First-principles data

[r²SCAN] Ge, palladium hopping between interstitial positions, neutral: ΔEm for 3D migration = 0.07 eV
[r2SCAN on a learned potential's paths] tetragonal ordered Cd0.2Zn0.8Se in I-4m2, zinc vacancy (Vac_Zn) diffusion, ion charge: 2, path: the easiest: barrier height for migration = 1.19 eV
[HSE06] hexagonal La2O3, nitrogen hopping between interstitial positions, +3 charge state (remark: this method missed its lab check): migration barrier in the (0 0 1) plane = 0.42 eV
[r²SCAN] polar orthorhombic HfO2, carbon hopping between interstitial positions, -2 charge state (remark: this method missed its lab check): migration energy barrier in the [0 0 1] direction = 1.14 eV
[r²SCAN] Pt in Fm-3m, Ag migration by the vacancy mechanism, fcc, on Pt's site, paired with a vacancy of Pt: ΔEm for 3D migration = 1.10 eV, highest solute-jump saddle-point energy Esp = 0.69 eV, activation energy for diffusion = 1.76 eV, monovacancy formation energy = 0.58 eV, solute–vacancy binding energy Eb (Eb > 0 for attraction) = -0.07 eV [experiment: Pt (Fm-3m): activation energy of diffusion 2.68 eV (for Ag, at 0.67-0.92 of melting point)]
[RPA+ on r2SCAN's orbitals] ordered ferroelectric Hf0.5Zr0.5O2, cobalt hopping between interstitial positions, +3 charge state (remark: At the highest saddle the closed shell isn't the lowest electronic state; If the spin changes on the way, to 2 unpaired electrons, the barrier in r2SCAN in the smaller cell could be as low as 3.18 eV; If the spin changes on the way, to 4 unpaired electrons, the barrier in r2SCAN could be as low as 2.86 eV; If the spin changes on the way, to 4 unpaired electrons, the barrier in HSE06 could be as low as 2.88 eV; this method missed its lab check): migration energy barrier in the [1 0 0] direction = 3.51 eV
[HSE06] diamond-cubic C, migration of the In_C–Vac_C pair, -2 charge state, unpaired electrons: 1 (remark: r2SCAN's barrier changed by -0.86 eV from the smaller supercell to the larger, so it may not be converged in the cell's size): ΔEm for 3D migration = 10.25 eV, highest solute-jump saddle-point energy Esp = 10.25 eV
[CCSD(T) embedded in RPA+] BAs, Na migration by the interstitial mechanism, zinc-blende, charge +1 (remark: The region's orbitals weren't clearly set apart from the rest in both structures, so the two regions may not be alike; this method missed its lab check): ΔEm for three-dimensional migration = 2.02 eV
[HSE06] Si, Sn migration by the vacancy mechanism, diamond-cubic, on Si's site, paired with a vacancy of Si, charge -1, unpaired electrons: 1 (remark: this method missed its lab check): ΔEm for three-dimensional migration = 1.54 eV
[r²SCAN] orthorhombic Si2N2O, potassium hopping between interstitial positions, +1 charge state (remark: this method missed its lab check): migration energy barrier in the [0 0 1] direction = 0.91 eV
[r²SCAN] β-Si3N4, chromium hopping between interstitial positions, +2 charge state, unpaired electrons: 4: energy barrier for migration along [0 0 1] = 0.34 eV
[r2SCAN on a learned potential's paths] L12 Fe3Pt, iron vacancy (Vac_Fe) diffusion, path: the easiest: barrier height for migration = 0.50 eV
[r2SCAN+U on a learned potential's paths] tetragonal rutile VO2, oxygen vacancy (Va_O) diffusion, ion charge: -2, path: the easiest: barrier height for migration = 0.67 eV
[r2SCAN on a learned potential's paths] geikielite (MgTiO3), oxygen vacancy (Vac_O) diffusion, ion charge: -2, path: the easiest: barrier height for migration = 0.77 eV
[RPA+ on HSE06's orbitals] GeO2, O migration by the vacancy mechanism, rutile, charge +2 (remark: not checked against measurements): activation energy for one nearest-neighbor hop (2.42 Å) = 0.63 eV
[RPA+ on r2SCAN's orbitals] fluorite-type CaF2, oxygen hopping between interstitial positions, neutral (remark: this method missed its lab check): ΔEm for three-dimensional migration = 0.56 eV
[HSE06] WS2, Co migration by the interstitial mechanism, bulk 2H, charge 0, unpaired electrons: 1 (remark: this method missed its lab check): migration barrier in the (0 0 1) plane = 0.81 eV
[RPA+ on HSE06's orbitals] 4H-SiC, tungsten hopping between interstitial positions, neutral (remark: this method missed its lab check): migration barrier in the (0 0 1) plane = 3.25 eV
[r²SCAN] LiTaO3 in R3c, Ti migration by the interstitial mechanism, rhombohedral, charge +4: ΔEm for 3D migration = 3.44 eV
[r2SCAN on a learned potential's paths] hexagonal Hf2S in P63/mmc, sulfur vacancy (Vac_S) diffusion, path: the easiest: barrier height for migration = 3.02 eV
[r²SCAN] corundum Al2O3, migration of the N_O–Vac_O pair, +1 charge state (remark: this method missed its lab check): ΔEm for three-dimensional migration = 2.65 eV
[r²SCAN] ZrSiO4 in I41/amd, Br migration by the interstitial mechanism, zircon-type, charge -1 (remark: In r2SCAN a form with the displaced host atom further from the guest, or the host further rearranged, lies up to 1.1 eV below the lowest compact form): energy barrier for migration along [0 0 1] = 0.12 eV, migration barrier ΔEm in all three dimensions (upper limit) = 1.18 eV
[RPA+ on HSE06's orbitals] wurtzite BeO, hydrogen hopping between interstitial positions, -1 charge state (remark: this method missed its lab check): migration barrier in the (0 0 1) plane = 1.40 eV
[RPA+ on r2SCAN's orbitals] tetragonal SnO, chlorine hopping between interstitial positions, +1 charge state (remark: this method missed its lab check): migration barrier in the (0 0 1) plane = 1.22 eV